First-principles data

short-circuited Pt(001)/PbTiO3(001)/Pt(001) capacitor with a tetragonal P4mm film, 17 cation planes thick, ending in TiO2, fcc Pt strained to fit the film, abrupt single-domain model, with Nb in place of all the outermost cations at its top interface, polarized toward the top interface by LDA on r2SCAN+rVV10 geometries (remark: the same calculation in HSE06 missed its lab check) → E_C − E_F at the interface that the polarisation points away from 0.67 eV, electron SBH at the interface on the head side of the polarization vector 0.48 eV, φ_Bp at the interface where P points from the electrode into the film 0.97 eV, hole barrier height for polarization directed toward the interface 1.15 eV
zero-bias junction of w-GaN(0001) with O-terminated IrO2(101) on both sides, 8 cation planes thick, rutile IrO2 strained to fit the film, single domain by spin-polarized r2SCAN+rVV10 on geometries relaxed without spin (remark: the same calculation in HSE06 missed its lab check; the electrode is strained by up to 5.6%; an interface reacted; in GaN, electron barriers came out too high and hole barriers too low) → E_C − E_F at the interface that the polarisation points away from 0.82 eV, electron SBH at the interface on the head side of the polarization vector 1.45 eV, φ_Bp at the interface where P points from the electrode into the film 1.50 eV, hole barrier height for polarization directed toward the interface 0.87 eV
a shorted capacitor of tetragonal (P4mm) BaTiO3 (001) between Pt(001) electrodes, 17 cation planes thick, ending in TiO2, at -1% biaxial strain, fcc Pt strained to fit the film, abrupt single-domain model by LDA on r2SCAN+rVV10 geometries (remark: the same calculation in HSE06 missed its lab check; sensitive to the k-mesh; carriers spilled into the film in r2SCAN+rVV10, so barriers and fields reflect a pinned band edge, not the interface) → E_C − E_F at the interface that the polarisation points away from 0.32 eV, electron SBH at the interface on the head side of the polarization vector -0.32 eV, φ_Bp at the interface where P points from the electrode into the film 1.46 eV, hole barrier height for polarization directed toward the interface 2.10 eV
short-circuited SrRuO3/BaTiO3/SrRuO3 (001) capacitor with a tetragonal P4mm film and RuO2-terminated electrodes, 17 cation planes thick, ending in BaO, cubic perovskite SrRuO3 strained to fit the film, abrupt single-domain model, with La in place of all the outermost cations at its top interface, polarized away from the top interface by PBEsol on r2SCAN+rVV10 geometries (remark: the same calculation in HSE06 missed its lab check; sensitive to spin; a band edge is near the Fermi level in r2SCAN+rVV10, so carriers may spill into the film) → E_C − E_F at the interface that the polarisation points away from 0.20 eV, electron SBH at the interface on the head side of the polarization vector -0.03 eV, φ_Bp at the interface where P points from the electrode into the film 1.63 eV, hole barrier height for polarization directed toward the interface 1.86 eV
wurtzite GaN(0001) capacitor with Ru(0001) electrodes under short-circuit boundary conditions, 8 cation planes thick, hcp Ru strained to fit the film, abrupt single-domain model by r2SCAN+rVV10 (remark: the same calculation in HSE06 missed its lab check; in GaN, electron barriers came out too high and hole barriers too low) → E_C − E_F at the interface that the polarisation points away from 0.98 eV, electron SBH at the interface on the head side of the polarization vector 1.54 eV, φ_Bp at the interface where P points from the electrode into the film 1.32 eV, hole barrier height for polarization directed toward the interface 0.76 eV
zero-bias MIM junction of FE Hf0.5Zr0.5O2(001) (Pca2_1) with Mo(110) on both sides, 8 cation planes thick, ordered alloy, bcc Mo strained to fit the film, abrupt single-domain model, polarization counted from cubic fluorite, with 1/2 H added for each outermost cation at its top interface, polarized away from the top interface by r2SCAN+rVV10 (remark: the same calculation in HSE06 missed its lab check) → E_C − E_F at the interface that the polarisation points away from 1.56 eV, electron SBH at the interface on the head side of the polarization vector 1.41 eV, φ_Bp at the interface where P points from the electrode into the film 3.05 eV, hole barrier height for polarization directed toward the interface 3.19 eV
zero-bias junction of w-Al0.67Sc0.33N(0001) with Al-terminated IrAl(001) on both sides, 8 cation planes thick, ordered alloy with zigzag chains of the rarer cation, CsCl-type IrAl strained to fit the film, abrupt single-domain model by LDA on r2SCAN+rVV10 geometries (remark: the same calculation in HSE06 missed its lab check; the electrode is strained by up to 5.7%; a band edge may be pinned at the Fermi level) → E_C − E_F at the interface that the polarisation points away from 0.11 eV, electron SBH at the interface on the head side of the polarization vector 1.21 eV, φ_Bp at the interface where P points from the electrode into the film 2.79 eV, hole barrier height for polarization directed toward the interface 1.70 eV
WN/o-ZrO2/WN stack in short circuit ((111)-oriented Pca2_1 film, W-terminated (0001) electrodes), 6 cation planes thick, NiAs-type WN strained to fit the film, abrupt single-domain model, polarization counted from cubic fluorite by PBEsol on r2SCAN+rVV10 geometries (remark: the same calculation in HSE06 missed its lab check) → E_C − E_F at the interface that the polarisation points away from 0.99 eV, electron SBH at the interface on the head side of the polarization vector 1.54 eV, φ_Bp at the interface where P points from the electrode into the film 2.82 eV, hole barrier height for polarization directed toward the interface 2.27 eV
VN/Hf0.5Zr0.5O2/VN capacitor (polar Pca2_1 (001) film, (110) electrodes, short-circuited), 8 cation planes thick, ordered alloy, rock-salt VN strained to fit the film, single domain, polarization counted from cubic fluorite by spin-polarized r2SCAN+rVV10 on geometries relaxed without spin (remark: the same calculation in HSE06 missed its lab check; the electrode is strained by up to 6.4%; an electrode reconstructed; an interface reacted) → E_C − E_F at the interface that the polarisation points away from 1.97 eV, electron SBH at the interface on the head side of the polarization vector 1.63 eV, φ_Bp at the interface where P points from the electrode into the film 2.65 eV, hole barrier height for polarization directed toward the interface 2.99 eV
CoSi2/Hf0.5Zr0.5O2/CoSi2 capacitor (polar Pca2_1 (001) film, (110) electrodes, short-circuited), 8 cation planes thick, ordered alloy, fluorite-type CoSi2 strained to fit the film, abrupt single-domain model, polarization counted from cubic fluorite by HSE06 band edges on the r2SCAN+rVV10 line-up (remark: this method missed its lab check) → E_C − E_F at the interface that the polarisation points away from 2.08 eV, electron SBH at the interface on the head side of the polarization vector 2.18 eV, φ_Bp at the interface where P points from the electrode into the film 3.73 eV, hole barrier height for polarization directed toward the interface 3.63 eV
zero-bias junction of w-Al0.67Sc0.33N(0001) with Ti-terminated TiN(111) on both sides, 6 cation planes thick, ordered alloy with zigzag chains of the rarer cation, rock-salt TiN strained to fit the film, abrupt single-domain model by PBEsol on r2SCAN+rVV10 geometries (remark: the same calculation in HSE06 missed its lab check; the electrode is strained by up to 5.6%; the film is so thin that its interfaces distort its middle; a band edge may be pinned at the Fermi level) → E_C − E_F at the interface that the polarisation points away from 0.23 eV, electron SBH at the interface on the head side of the polarization vector 1.50 eV, φ_Bp at the interface where P points from the electrode into the film 2.53 eV, hole barrier height for polarization directed toward the interface 1.27 eV
TiN/o-Hf0.5Zr0.5O2/TiN stack in short circuit ((001)-oriented Pca2_1 film, Ti-terminated (111) electrodes), 8 cation planes thick, ordered alloy, rock-salt TiN strained to fit the film, abrupt single-domain model, polarization counted from cubic fluorite, with 1/6 O added for each outermost cation at its top interface, polarized toward the top interface by RPBE on r2SCAN+rVV10 geometries (remark: the same calculation in HSE06 missed its lab check; sensitive to spin) → E_C − E_F at the interface that the polarisation points away from 0.76 eV, electron SBH at the interface on the head side of the polarization vector 0.77 eV, φ_Bp at the interface where P points from the electrode into the film 3.38 eV, hole barrier height for polarization directed toward the interface 3.37 eV
short-circuited metal-insulator-metal stack (metal: Al(111), insulator: wurtzite Al0.67Sc0.33N(0001)), 8 cation planes thick, ordered alloy with zigzag chains of the rarer cation, fcc Al strained to fit the film, abrupt single-domain model, with 1/3 N removed for each outermost cation at its top interface, polarized toward the top interface by r2SCAN+rVV10 (remark: the same calculation in HSE06 missed its lab check; an electrode reconstructed) → E_C − E_F at the interface that the polarisation points away from 0.87 eV, electron SBH at the interface on the head side of the polarization vector 0.53 eV, φ_Bp at the interface where P points from the electrode into the film 2.36 eV, hole barrier height for polarization directed toward the interface 2.69 eV
zero-bias MIM junction of FE Hf0.5Zr0.5O2(001) (Pca2_1) with W(110) on both sides, 8 cation planes thick, ordered alloy, bcc W strained to fit the film, abrupt single-domain model, polarization counted from cubic fluorite, with 1/6 O removed for each outermost cation at its top interface, polarized away from the top interface by PBEsol with a finer k-mesh on r2SCAN+rVV10 geometries (remark: the same calculation in HSE06 missed its lab check) → E_C − E_F at the interface that the polarisation points away from 1.34 eV, electron SBH at the interface on the head side of the polarization vector 1.63 eV, φ_Bp at the interface where P points from the electrode into the film 2.71 eV, hole barrier height for polarization directed toward the interface 2.42 eV
NiAl(110)/wz-AlN(0001)/NiAl(110) stack in short circuit, 8 cation planes thick, CsCl-type NiAl strained to fit the film, abrupt single-domain model by PBEsol with a finer k-mesh on r2SCAN+rVV10 geometries (remark: the same calculation in HSE06 missed its lab check; the electrode is strained by up to 6.0%) → E_C − E_F at the interface that the polarisation points away from 1.90 eV, electron SBH at the interface on the head side of the polarization vector 2.31 eV, φ_Bp at the interface where P points from the electrode into the film 2.34 eV, hole barrier height for polarization directed toward the interface 1.93 eV
short-circuited metal-insulator-metal stack (metal: Pt(111), insulator: wurtzite Al0.67Sc0.33N(0001)), 8 cation planes thick, ordered alloy with zigzag chains of the rarer cation, fcc Pt strained to fit the film, abrupt single-domain model, with Al in place of all the outermost cations at its top interface, polarized toward the top interface by TASK on r2SCAN+rVV10 geometries (remark: the same calculation in HSE06 missed its lab check) → E_C − E_F at the interface that the polarisation points away from 2.22 eV, electron SBH at the interface on the head side of the polarization vector 2.41 eV, φ_Bp at the interface where P points from the electrode into the film 1.66 eV, hole barrier height for polarization directed toward the interface 1.47 eV
polar o-phase (Pca21) ZrO2 (001) layer between two grounded Si-terminated NiSi2 (001) contacts, 8 cation planes thick, fluorite-type NiSi2 strained to fit the film, abrupt single-domain model, polarization counted from cubic fluorite by PBEsol with a finer k-mesh on r2SCAN+rVV10 geometries (remark: the same calculation in HSE06 missed its lab check; the electrode is strained by up to 5.8%; an electrode reconstructed) → E_C − E_F at the interface that the polarisation points away from 0.97 eV, electron SBH at the interface on the head side of the polarization vector 0.86 eV, φ_Bp at the interface where P points from the electrode into the film 2.84 eV, hole barrier height for polarization directed toward the interface 2.95 eV
SrIrO3(001)/wz-AlN(0001)/SrIrO3(001) heterostructure in short circuit with SrO electrode termination at both interfaces, 8 cation planes thick, cubic perovskite SrIrO3 strained to fit the film, abrupt single-domain model by LDA on r2SCAN+rVV10 geometries (remark: the same calculation in HSE06 missed its lab check; an electrode reconstructed; carriers spilled into the film in r2SCAN+rVV10, so barriers and fields reflect a pinned band edge, not the interface) → E_C − E_F at the interface that the polarisation points away from 4.43 eV, electron SBH at the interface on the head side of the polarization vector 1.66 eV, φ_Bp at the interface where P points from the electrode into the film -0.21 eV, hole barrier height for polarization directed toward the interface 2.56 eV
short-circuited Ir(001)/BaTiO3(001)/Ir(001) capacitor with a tetragonal P4mm film, 16 cation planes thick, ending in TiO2 below and BaO above, fcc Ir strained to fit the film, abrupt single-domain model, polarized toward the top interface by LDA on r2SCAN+rVV10 geometries (remark: the same calculation in HSE06 missed its lab check; a band edge may be pinned at the Fermi level) → E_C − E_F at the interface that the polarisation points away from 0.28 eV, electron SBH at the interface on the head side of the polarization vector 0.66 eV, φ_Bp at the interface where P points from the electrode into the film 1.51 eV, hole barrier height for polarization directed toward the interface 1.13 eV
shorted capacitor of monoclinic (P21/c) ZrO2 (001) between Ti-ended TiN(111) electrodes, 8 cation planes thick, clamped to the polar phase's lattice, twofold axis a along the polar phase's long axis, rock-salt TiN strained to fit the film, abrupt single-domain model by PBEsol on r2SCAN+rVV10 geometries (remark: the same calculation in HSE06 missed its lab check) → conduction band offset from the electrode Fermi level, mean of both interfaces 0.32 eV, mean VBO of the two electrode interfaces (E_F − E_V) 3.38 eV
a shorted capacitor of polar (Pca21) ZrO2 (001) between Mo-ended MoN(0001) electrodes, 8 cation planes thick, NiAs-type MoN strained to fit the film, abrupt single-domain model, polarization counted from cubic fluorite by PBEsol on r2SCAN+rVV10 geometries (remark: the same calculation in HSE06 missed its lab check; the electrode is strained by up to 7.6%) → E_C − E_F at the interface that the polarisation points away from 0.96 eV, electron SBH at the interface on the head side of the polarization vector 1.62 eV, φ_Bp at the interface where P points from the electrode into the film 2.89 eV, hole barrier height for polarization directed toward the interface 2.22 eV
a shorted capacitor of tetragonal (P4mm) PbZr0.5Ti0.5O3 (001) between RuO2-ended SrRuO3(001) electrodes, 17 cation planes thick, ending in PbO, ordered alloy, cubic perovskite SrRuO3 strained to fit the film, abrupt single-domain model by PBEsol on r2SCAN+rVV10 geometries (remark: the same calculation in HSE06 missed its lab check; sensitive to spin) → E_C − E_F at the interface that the polarisation points away from 1.54 eV, electron SBH at the interface on the head side of the polarization vector 0.49 eV, φ_Bp at the interface where P points from the electrode into the film 0.87 eV, hole barrier height for polarization directed toward the interface 1.92 eV
TaC/o-HfO2/TaC stack in short circuit ((001)-oriented Pca2_1 film, C-terminated (111) electrodes), 8 cation planes thick, rock-salt TaC strained to fit the film, single domain, polarization counted from cubic fluorite by LDA on r2SCAN+rVV10 geometries (remark: the same calculation in HSE06 missed its lab check; an electrode reconstructed; an interface reacted) → E_C − E_F at the interface that the polarisation points away from 2.33 eV, electron SBH at the interface on the head side of the polarization vector 2.72 eV, φ_Bp at the interface where P points from the electrode into the film 2.10 eV, hole barrier height for polarization directed toward the interface 1.71 eV
a shorted capacitor of polar (Pca21) ZrO2 (111) between Rh(111) electrodes, 6 cation planes thick, fcc Rh strained to fit the film, abrupt single-domain model, polarization counted from cubic fluorite by TASK on r2SCAN+rVV10 geometries (remark: the same calculation in HSE06 missed its lab check) → E_C − E_F at the interface that the polarisation points away from 2.26 eV, electron SBH at the interface on the head side of the polarization vector 2.38 eV, φ_Bp at the interface where P points from the electrode into the film 2.83 eV, hole barrier height for polarization directed toward the interface 2.70 eV
zero-bias junction of w-Zn0.67Mg0.33O(0001) with Ta-terminated TaN(111) on both sides, 8 cation planes thick, ordered alloy with zigzag chains of the rarer cation, rock-salt TaN strained to fit the film, single domain by LDA on r2SCAN+rVV10 geometries (remark: the same calculation in HSE06 missed its lab check; an interface reacted; carriers spilled into the film in r2SCAN+rVV10, so barriers and fields reflect a pinned band edge, not the interface) → E_C − E_F at the interface that the polarisation points away from -0.22 eV, electron SBH at the interface on the head side of the polarization vector -0.61 eV, φ_Bp at the interface where P points from the electrode into the film 1.89 eV, hole barrier height for polarization directed toward the interface 2.27 eV
a shorted capacitor of tetragonal (P42/nmc) HfO2 (100) between Si-ended CoSi2(001) electrodes, 8 cation planes thick, clamped to the polar phase's lattice, pseudocubic indices, fourfold axis in the plane along the polar phase's long axis, fluorite-type CoSi2 strained to fit the film, abrupt single-domain model by TASK on r2SCAN+rVV10 geometries (remark: the same calculation in HSE06 missed its lab check; the electrode is strained by up to 5.6%; the film's middle turned polar) → conduction band offset from the electrode Fermi level, mean of both interfaces 2.57 eV, mean VBO of the two electrode interfaces (E_F − E_V) 3.24 eV
zero-bias junction of w-Al0.67Sc0.33N(0001) with N-terminated TaN(111) on both sides, 8 cation planes thick, ordered alloy with zigzag chains of the rarer cation, rock-salt TaN strained to fit the film, abrupt single-domain model by RPBE on r2SCAN+rVV10 geometries (remark: the same calculation in HSE06 missed its lab check; the electrode is strained by up to 5.4%; an electrode reconstructed) → E_C − E_F at the interface that the polarisation points away from 1.21 eV, electron SBH at the interface on the head side of the polarization vector 1.14 eV, φ_Bp at the interface where P points from the electrode into the film 1.79 eV, hole barrier height for polarization directed toward the interface 1.85 eV
short-circuited metal-insulator-metal stack (metal: Mo(110), insulator: wurtzite Al0.67Sc0.33N(0001)), 8 cation planes thick, ordered alloy with zigzag chains of the rarer cation, bcc Mo strained to fit the film, abrupt single-domain model by r2SCAN+rVV10 (remark: the same calculation in HSE06 missed its lab check) → E_C − E_F at the interface that the polarisation points away from 1.06 eV, electron SBH at the interface on the head side of the polarization vector 1.43 eV, φ_Bp at the interface where P points from the electrode into the film 2.29 eV, hole barrier height for polarization directed toward the interface 1.92 eV
short-circuited SrRuO3/PbTiO3/SrRuO3 (001) capacitor with a tetragonal P4mm film and RuO2-terminated electrodes, 17 cation planes thick, ending in PbO, cubic perovskite SrRuO3 strained to fit the film, abrupt single-domain model, with Ba in place of all the outermost cations at its top interface, polarized away from the top interface by PBEsol with a finer k-mesh on r2SCAN+rVV10 geometries (remark: the same calculation in HSE06 missed its lab check; sensitive to spin; a band edge is near the Fermi level in r2SCAN+rVV10, so carriers may spill into the film) → E_C − E_F at the interface that the polarisation points away from 1.26 eV, electron SBH at the interface on the head side of the polarization vector -0.03 eV, φ_Bp at the interface where P points from the electrode into the film 0.36 eV, hole barrier height for polarization directed toward the interface 1.65 eV
a shorted capacitor of tetragonal (P4mm) PbZr0.5Ti0.5O3 (001) between Pt(001) electrodes, 17 cation planes thick, ending in PbO, ordered alloy, fcc Pt strained to fit the film, abrupt single-domain model by HSE06 band edges on the r2SCAN+rVV10 line-up (remark: this method missed its lab check) → E_C − E_F at the interface that the polarisation points away from 2.21 eV, electron SBH at the interface on the head side of the polarization vector 1.74 eV, φ_Bp at the interface where P points from the electrode into the film 1.33 eV, hole barrier height for polarization directed toward the interface 1.79 eV
short-circuited metal-insulator-metal stack (metal: Ta(110), insulator: wurtzite GaN(0001)), 8 cation planes thick, bcc Ta strained to fit the film, single domain by LDA on r2SCAN+rVV10 geometries (remark: the same calculation in HSE06 missed its lab check; an interface reacted; carriers spilled into the film in r2SCAN+rVV10, so barriers and fields reflect a pinned band edge, not the interface; in GaN, electron barriers came out too high and hole barriers too low) → E_C − E_F at the interface that the polarisation points away from -0.49 eV, electron SBH at the interface on the head side of the polarization vector 0.80 eV, φ_Bp at the interface where P points from the electrode into the film 2.43 eV, hole barrier height for polarization directed toward the interface 1.14 eV
wurtzite-phase GaN (0001) layer between two grounded N-terminated WN (0001) contacts, 8 cation planes thick, NiAs-type WN strained to fit the film, abrupt single-domain model by RPBE on r2SCAN+rVV10 geometries (remark: the same calculation in HSE06 missed its lab check; an electrode reconstructed; in GaN, electron barriers came out too high and hole barriers too low) → E_C − E_F at the interface that the polarisation points away from 1.33 eV, electron SBH at the interface on the head side of the polarization vector 1.39 eV, φ_Bp at the interface where P points from the electrode into the film 0.69 eV, hole barrier height for polarization directed toward the interface 0.64 eV